* AuCu3-type LuPt3: DFT (PBE) density ρ 18.53 g cm⁻³, energy relative to competing phases -192 meV per atom, atomisation energy per atom 6.22 eV per atom, electronic density of states at the Fermi level N(E_F) 0.81 per eV per atom
* LiNi(SO4)(OH) (space group P-1): r2SCAN+U density ρ 3.37 g cm⁻³, energy relative to competing phases 18 meV per atom
* Cs2AgNbS4 (space group Fddd): r2SCAN+rVV10 density ρ 3.89 g cm⁻³, energy relative to competing phases -35 meV per atom, atomisation energy per atom 4.21 eV per atom
* NaAgI2 (space group I-42d): r2SCAN+rVV10 density ρ 4.65 g cm⁻³, atomisation energy per atom 2.60 eV per atom
* lithium iron(II) chloride (space group Cmmm): DFT (r2SCAN) density ρ 2.61 g cm⁻³, energy relative to competing phases -1 meV per atom, atomisation energy per atom 3.51 eV per atom
* Ra2LuNbO6 (space group Fm-3m): DFT (r2SCAN) density ρ 8.92 g cm⁻³, energy relative to competing phases -83 meV per atom, atomisation energy per atom 6.41 eV per atom
* Lu3SeSF5 (space group P63mc): r2SCAN+rVV10 density ρ 8.57 g cm⁻³, energy relative to competing phases 61 meV per atom, atomisation energy per atom 6.04 eV per atom
* Co3Fe3O6(BO3)2 (space group P21/m): DFT (r2SCAN) density ρ 4.58 g cm⁻³, energy relative to competing phases 66 meV per atom, atomisation energy per atom 5.43 eV per atom
* arsenic trioxide (space group P212121): r2SCAN+D4 density ρ 3.96 g cm⁻³; vs experimental value: As2O3 (arsenolite, Fd-3m): density 3.87 g/cm³ (298 K, X-ray density)
* Ca2Yb2Sb2O (space group I4/mmm): r2SCAN+rVV10 density ρ 6.54 g cm⁻³, energy relative to competing phases -13 meV per atom, atomisation energy per atom 4.35 eV per atom, electronic density of states at the Fermi level N(E_F) 0.10 per eV per atom
* YCoSi (space group P4/nmm): DFT (r2SCAN) density ρ 5.62 g cm⁻³, electronic density of states at the Fermi level N(E_F) 0.46 per eV per atom
* BaCu2(BO3)2 (space group I4/mcm): DFT (r2SCAN) density ρ 4.20 g cm⁻³, energy relative to competing phases 30 meV per atom, atomisation energy per atom 5.66 eV per atom
* SbAsCl5F3 (space group Cm): r2SCAN+D4 density ρ 2.82 g cm⁻³
* Na2Cu2TiSe4 (space group Cm): DFT (PBE) density ρ 4.20 g cm⁻³, energy relative to competing phases -17 meV per atom, atomisation energy per atom 3.63 eV per atom
* vacancy-ordered double perovskite Cs2RuCl6 (space group Fm-3m): DFT (PBE) density ρ 3.28 g cm⁻³, energy relative to competing phases -70 meV per atom, atomisation energy per atom 3.17 eV per atom, electronic density of states at the Fermi level N(E_F) 1.20 per eV per atom
* Ba2FeUO6 (space group Fm-3m): r2SCAN+U density ρ 7.50 g cm⁻³